DFT-PBEsol gives HfMnAuRh [F-43m] a frequency of the lowest Γ-point optical mode (negative values denote imaginary frequencies) of 86.31 1/cm. SevenNet-l3i5 (machine-learned potential) predicts that Mg4Ge3Se5Te2 [R3m] has a frequency of the lowest Γ-point optical mode (negative values denote imaginary frequencies) of -43.74 1/cm.